With r²SCAN, we obtain for the Co4Ga3Ge(110) surface (space group P4/mmm) (6.0 Å thick film) a magnetic moment of 0.36 μ_B/atom.
With BLYP, we obtain for KRhF6 (space group R-3m) a magnetic moment of 0.25 μ_B/atom.
With GGA-PBEsol, we obtain for the (100) surface of Ba2Mn3As2O2 (space group I4/mmm) (7.8 Å film) (remark: not the ground state) a magnetic moment of 0.99 μ_B/atom.
Calculations on FePd8Ni2 (space group C2/m) with r²SCAN yield a magnetic moment of 0.72 μ_B/atom.
With HISS, we obtain for the Ni3Cu(010) surface (space group C2/m) (4.9 Å thick film) (remark: doubtful: the run may have ended in a false, metastable or unconverged electronic or spin state) a magnetic moment of 0.69 μ_B/atom.
With HSE, we obtain for a (100) film of Mn3Ga2Al2 (about 8 Å thick (on the ordered crystal's own axes), with Tl for the outermost Al) a magnetic moment of 1.48 μ_B/atom.
With r²SCAN, we obtain for the (001) surface of V8AlGe2 (space group C2/m) (11.2 Å film) (remark: doubtful) a magnetic moment of 0.00 μ_B/atom.
Calculations on a (100)-oriented slab of MoB (approximately 8 Å thick, with Fe on the outermost Mo sites) with optB86b-vdW yield a magnetic moment of 0.36 μ_B/atom.